First-principles data

r2SCANh gives Li₂ZrN₂ [P-3m1] an atomic volume of 10 Å³/atom.

r2SCAN+U predicts that La₂Ni₃O₉ [R-3m] has an atomic volume of 12 Å³/atom.

DFT (PBE) gives Ni2ZrSb [P63/mmc] an atomic volume of 16 Å³/atom.

r2SCAN meta-GGA gives CaHg₂ [P6/mmm] an atomic volume of 25 Å³/atom.

r2SCAN+rVV10 gives ClOF [Cc] an atomic volume of 17 Å³/atom.

r2SCAN meta-GGA gives Ti₄Ga₃ [P6/mmm] an atomic volume of 16 Å³/atom.

r2SCAN meta-GGA predicts that FeNiBe₂Si [I4mm] has an atomic volume of 9 Å³/atom.

r2SCAN+rVV10 predicts that Mn₃Rh₄Bi [I4/mmm] has an atomic volume of 15 Å³/atom.

HSE06 hybrid DFT predicts that Ba₄Zr₃TiO₁₂ [Im-3m] has an atomic volume of 14 Å³/atom.

r2SCAN meta-GGA gives Lu₇Ru₂Te₂ [Imm2] an atomic volume of 25 Å³/atom.

r2SCAN meta-GGA gives GdLuCu₂Ge₂ [P3m1] an atomic volume of 19 Å³/atom.

r2SCAN meta-GGA gives NaRhTiO₄ [Cmc2₁] an atomic volume of 10 Å³/atom.